DFT results

Compound; Case; Method; Remark; Result
Si(111) with one F on each top Si atom; etch step (*Si)3Si• + PF5(g) → (*Si)3SiF + PF4(g) (the dangling bond taking F from PF5), in-plane supercell area: 1.15 nm2; rev-vdW-DF2//r2SCAN+rVV10; "not checked against measurements; a structure isn't fully relaxed"; "reactant adsorption energy before reaction (negative means binding) -0.19 eV; energy change of reaction, separated reactants to products after desorption -0.29 eV; energy of the adsorbed products relative to the separated reactants, before desorption -0.44 eV"
amorphous SiO2 with 4.1 F per nm²; etch step (*O)3SiF + HCl(g) → (*O)2SiClF + *OH (HCl breaking the Si-O back bond), at the Si that starts bonded to F at 1.56, O at 1.61, O at 1.62 and O at 1.64 Å, whose 1.64 Å bond breaks, 1.45 nm² cell; r2SCAN+rVV10; "not checked against measurements; one patch of a glass that a learned potential made; one site of one small amorphous model; the surface is metastable, as it has a lower form"; "E_ads of the reactant (negative if bound) -0.28 eV; energy of the product state with respect to the non-interacting reactants -0.67 eV; reaction energy at the most favourable site found (product relative to separated reactants) -0.75 eV"
Ge(111) with one F on each top Ge atom; "etch step (*Ge)GeF3 + Br2(g) → *GeBr + GeBrF3(g) (Br2 breaking the last Ge-Ge back bond; once the site has reacted with 2 F2), in-plane supercell area: 1.25 nm2"; RPBE//r2SCAN+rVV10; "not checked against measurements; an adsorbed atom starts beneath the surface"; "reactant adsorption energy before reaction (negative means binding) 0.64 eV; energy change of reaction, separated reactants to products after desorption -1.94 eV"
β-Si3N4(0001) surface with 6.0 NH2/nm² and 6.0 NH/nm²; reaction N-H* + SiHCl3 → N-SiHCl2* + HCl (first ligand exchange), 1.50 nm² simulation cell; ωB97M-V//r2SCAN+rVV10; not checked against measurements; reactant adsorption energy (negative if bound) -0.72 eV
bare α-Al2O3(0001); reaction SiH2(NHtBu)2 → SiH2(NHtBu)* + NHtBu* (dissociative adsorption), computational cell spanning 1.37 nm^2; HSE06-D3(BJ)//r2SCAN+rVV10; "not checked against measurements; includes a rearrangement of the surface; that state lies past the path's highest saddle"; E_ads before reaction (negative = bound) -3.49 eV
uncovered RuO2(110) surface; reaction H2O → OH* + H* (dissociative adsorption), 1.18 nm² simulation cell; rev-vdW-DF2//r2SCAN+rVV10; "not checked against measurements; its electronic state is in doubt; r2SCAN+rVV10's magnetism here may be an artefact"; "reactant adsorption energy (negative if bound) -1.27 eV; overall reaction energy, from the separated reactants to the product -1.30 eV"
H-covered Si0.5Ge0.5(100) surface (2×1, 1 H on each dimer atom); etch step (*Ge)2(*SiH)Ge• + CH2F2(g) → (*Ge)2(*SiH)GeF + CH2F(g) (the dangling bond taking F from CH2F2), lateral cell size: 1.22 nm²; HSE06-D3(BJ)//r2SCAN+rVV10 with a ωB97M-V cluster correction; "not checked against measurements; one random arrangement of the alloy"; "E_ads of the reactant (negative if bound) -0.19 eV; ΣE(isolated products) − ΣE(isolated reactants) 0.42 eV; reaction energy ΔEr (free reactants to adsorbed products, desorption excluded) 0.19 eV; desorption energy E_des of the volatile product 0.23 eV"
TiN(111) with a full monolayer of NH in the next-layer N positions; reaction N-H* + Hf(NEtMe)4 → N-Hf(NEtMe)3* + HNEtMe (first ligand exchange), 0.93 nm² simulation cell; rev-vdW-DF2//r2SCAN+rVV10; not checked against measurements; "reactant adsorption energy (negative if bound) -1.04 eV; energy change on going from the separated reactants to the separated products -0.62 eV; reaction energy at the most stable site found, from separated reactants to separated products -1.41 eV; E(adsorbed products) − E(separated reactants), before desorption 0.05 eV"
InN(0001) with adsorbed H; "reaction GeH4(g) + H* → GeH3* + H2(g) (exchange with a surface group; the molecule's H atom bonds to the surface group's H atom, and the rest of the molecule stays on the surface) at a surface In atom, H on 3 of every 4 surface atoms, 1.30 nm² slab cell"; HSE06-D3(BJ)//r2SCAN+rVV10; not checked against measurements; "reactant adsorption energy (negative if bound) -0.65 eV; energy change on going from the separated reactants to the separated products -0.57 eV; E(adsorbed products) − E(separated reactants), before desorption -0.76 eV; desorption energy of the gas-phase product 0.19 eV"
hydroxylated m-HfO2(-111) slab carrying 2.3 terminal OH and 2.3 bridging OH groups per square nanometre; "reaction O-ZrCl3* + H2O → O-ZrCl2(OH)* + HCl (co-reactant's ligand exchange; following O-H* + ZrCl4 → O-ZrCl3* + HCl; the grafted Zr is bonded to two O and one OH of the surface), computational cell spanning 1.31 nm^2"; HSE06-D3(BJ)//r2SCAN+rVV10; not checked against measurements; "E_ads before reaction (negative = bound) -1.42 eV; final-state energy with the by-product desorbed, referenced to the isolated reactants 0.46 eV; reaction energy from separated reactants to separated products at the most favorable site found 0.12 eV; energy of reaction with all products still adsorbed, relative to the isolated reactants -0.12 eV; E_des of the gas-phase product 0.58 eV"